[r²SCAN+U] ScAlV2O6 [P1]: second-order elastic constant C24 = 4.5 GPa, second-order elastic constant C25 = -8.7 GPa, second-order elastic constant C26 = -7.2 GPa, second-order elastic constant C34 = 9.5 GPa, second-order elastic constant C35 = 0.7 GPa, second-order elastic constant C36 = -4.7 GPa